Simulation summary

[N12] Zr2Cr3Si in No. 194, neutral vacant silicon site, 36-atom cell, from the pure elements (remark: doubtful: it includes the strain energy of another functional's geometry): E_form = 5.12 eV
[r2SCAN meta-GGA] (11-20)-oriented ordered Sn0.5Ge0.5Se0.5Te0.5 surface in No. 160, 6.3 Å film: ionization energy = 4.92 eV
[GGA-PBEsol] quadruple perovskite YCr4Cu3O12, neutral yttrium on the copper site, 40-atom cell, from the pure elements: E_form = -6.06 eV
[HSE06 hybrid DFT] Au4Ag3Bi in No. 51, neutral gold on the silver site (site 1 of 3), 32-atom cell (remark: doubtful): D(E) averaged from about 0.4 eV below to about 0.4 eV above E_F = 0.233 states/eV per atom
[HSE06 hybrid DFT] Sc3PdGa5 in No. 157: D(E) averaged from about 0.4 eV below to about 0.4 eV above E_F = 0.208 states/eV per atom
[BEEF-vdW] (110)-oriented Ta2AuAl surface in No. 123, 4.0 Å film: D(E) averaged from about 0.2 eV below to about 0.2 eV above E_F = 0.793 states/eV per atom
[rigid-ion Morse (force field)] ordered Sr0.5Ca0.5Ge2O5 in No. 1 (remark: doubtful): Voigt–Reuss–Hill shear modulus = 50.42 GPa, Young's modulus (Voigt–Reuss–Hill average) = 134.9 GPa, highest phonon frequency at q = 0 for the cell used in the calculation = 917.4 cm^-1, enthalpy of mixing ΔH_mix from the P-1 end members CaGe2O5 and SrGe2O5 = 0.155 meV per atom, ν_VRH = 0.338, longitudinal acoustic velocity (polycrystalline average) = 6.445 km/s
[r²SCAN+SOC] WRu3 in I4/mmm, (100) surface, 7.6 Å film: vacuum work function = 4.66 eV
[HISS] As2Se3, sulfur substituting for selenium (3-fold site) in a sheet, 1 in 27 (remark: doubtful): ionization energy = 5.87 eV
[GGA-PBEsol] (010)-oriented Cs2Cd2OSe2 surface in No. 12, 6.5 Å film: E_vac − E_CBM = 2.76 eV
[HSE06 hybrid DFT] MgAgO2 in No. 65 (remark: doubtful): computed bandgap = 0.41 eV
[HSE06 hybrid DFT] Co5Se8 in No. 119, neutral selenium on the cobalt site (4-fold site), 26-atom cell, Se-rich (remark: doubtful: it includes the strain energy of another functional's geometry): E_form = 0.46 eV
[AM05] InAl3AsSb3 in Pm, Te substituting for Sb (next to 2 Al and 2 In), 1 in 12: computed largest eigenvalue gap in the neighborhood of the Fermi level = 0.304 eV, computed ε(lowest unoccupied) − ε(highest occupied) = 0.000 eV
[r2SCAN meta-GGA] (100)-oriented MnFe2Ni3 surface in No. 12, 7.4 Å film: magnetic moment per atom = 2.06 μB per atom
[GGA-PBEsol] Hf2Zr2Al3 in No. 65, neutral carbon interstitial, 28-atom cell, from the pure elements: E_form = 1.24 eV
[HSE06 hybrid DFT] AgBS2, thin film exposing the (001) face, about 9 Å thick (on the ordered crystal's own axes), with Se for the outermost S: computed bandgap = 2.69 eV
[HSEsol] ordered Mg0.25Cd0.25Zn0.5O in No. 119: computed bandgap = 1.74 eV
[HSE06 hybrid DFT] (100)-oriented Mg4MnSTe4 surface in No. 82, 4.9 Å film: ionization energy = 6.05 eV
[r2SCAN meta-GGA] (101)-oriented Ir2Rh surface in No. 123, 10.5 Å film: D(E) averaged from about 0.2 eV below to about 0.2 eV above E_F = 1.113 states/eV per atom
[SOGGA] Li2TlAlSe4 in No. 82, neutral vacant lithium site (site 1 of 2), 32-atom cell: net magnetic moment of the simulation cell (spin only) = 0.993 Bohr magnetons, largest local spin magnetic moment μ_spin = 0.112 Bohr magnetons
[HSE06 hybrid DFT] MoCoGa in No. 216, rhenium substituting for molybdenum, 1 in 8: computed ε(lowest unoccupied) − ε(highest occupied) = 0.000 eV
[r2SCAN meta-GGA] Ni3Sb in No. 221: D(E) averaged from about 0.4 eV below to about 0.4 eV above E_F = 0.755 states/eV per atom
[HSE06 hybrid DFT] (100)-oriented NiSeO3 surface in No. 62, 5.8 Å film (remark: not the ground state): computed bandgap = 3.45 eV
[MS-PBEl] Ta3W2Mo2P7 in No. 156, neutral boron interstitial, 42-atom cell: D(E) averaged from about 0.4 eV below to about 0.4 eV above E_F = 0.377 states/eV per atom
[GGA-PBEsol] LaPdSi in No. 198, barium substituting for lanthanum, 12.5% Ba: D(E) averaged from about 0.4 eV below to about 0.4 eV above E_F = 0.567 states/eV per atom
[PET-OMAD-S (machine-learned potential)] Pd6In3Sn5 in No. 8: heat of formation = -0.46 eV atom⁻¹
[r2SCAN meta-GGA] ordered In0.5Al0.5As0.5Sb0.5 in No. 156, neutral aluminum on the arsenic site, 36-atom cell, from the pure elements: E_form = 2.83 eV
[HSE06 hybrid DFT] ordered Mg0.5Zn0.5Hf0.5Zr0.5 in No. 99: computed bandgap = 0.00 eV
[GGA-PBEsol] Zr2Ti3RuN6 in No. 12: computed bandgap = 0.00 eV
[GGA-PBEsol] ordered Zr5Cu2In0.5Ga0.5 in No. 65: average volume per atom = 18.7 Å3/atom
[HISS] YCuSnS3 in No. 40: computed largest eigenvalue gap in the neighborhood of the Fermi level = 2.381 eV, computed ε(lowest unoccupied) − ε(highest occupied) = 2.381 eV
[DFT-LDA] MgIn5O8 in No. 216: D(E) averaged from about 0.4 eV below to about 0.4 eV above E_F = 0.080 states/eV per atom